When Zr on La's site next to interstitial O in hexagonal La2O3 [P-3m1] (charge -1) is calculated with r2SCAN, the La Bader charge (mean of 3 atoms, 4.5 Å from defect centre) is 2.08 e, the La Bader charge (mean of 3 atoms, 5.2 Å from defect centre) is 2.08 e and the La Bader charge (one atom, 5.6 Å from the defect center) is 2.06 e.